Bi2AuCa (space group P4/nmm), (101) slab, 12.6 Å film | HISS | computed band gap: 0.00 eV